First-principles data

At the r2SCAN shifted to the HSE06 gap level, Ba3In2(PO4)4 in P21/c shows a direct absorption edge (α = 1 μm⁻¹) of 6.70 eV, a theoretical onset–gap separation (E_onset − E_gap) of 0.81 eV, a direct absorption edge (α = 10 μm⁻¹) of 7.35 eV, an α at 589 nm (direct transitions only) of 0.00 per μm and an ideal solar conversion efficiency of a 0.5 micron thick PV cell without phonon-assisted absorption of 0.0 %. At the r2SCAN+rVV10 shifted to the HSE06 gap level, CsLuS2 in P63/mmc shows a direct absorption edge (α = 1 μm⁻¹) of 3.90 eV, a theoretical onset–gap separation (E_onset − E_gap) of 0.85 eV, a direct absorption edge (α = 10 μm⁻¹) of 4.03 eV, an α at 589 nm (direct transitions only) of 0.00 per μm and an ideal solar conversion efficiency of a 0.5 micron thick PV cell without phonon-assisted absorption of 0.1 %. According to r2SCAN+rVV10 shifted to the HSE06 gap, Fr4USe4 in I-42m has a direct absorption edge (α = 1 μm⁻¹) of 2.92 eV, a theoretical onset–gap separation (E_onset − E_gap) of 0.09 eV, a direct absorption edge (α = 10 μm⁻¹) of 3.99 eV, an α at 589 nm (direct transitions only) of 0.00 per μm and an ideal solar conversion efficiency of a 0.5 micron thick PV cell without phonon-assisted absorption of 2.4 %. At the r2SCAN+rVV10 shifted to the HSE06 gap level, ThH2Cl2 in R-3m shows a direct absorption edge (α = 1 μm⁻¹) of 4.48 eV, a theoretical onset–gap separation (E_onset − E_gap) of 0.65 eV, a direct absorption edge (α = 10 μm⁻¹) of 4.54 eV, an α at 589 nm (direct transitions only) of 0.00 per μm and an ideal solar conversion efficiency of a 0.5 micron thick PV cell without phonon-assisted absorption of 0.0 %.